{"compound": "CuInSnSe4", "space_group": "I-4, no. 82", "method": "r2SCAN+rVV10", "V/N [A^3/atom]": 26.1}
{"compound": "Ca7CuW8O32", "space_group": "P-4, no. 81", "method": "r2SCAN+U+rVV10", "V/N [A^3/atom]": 12.5}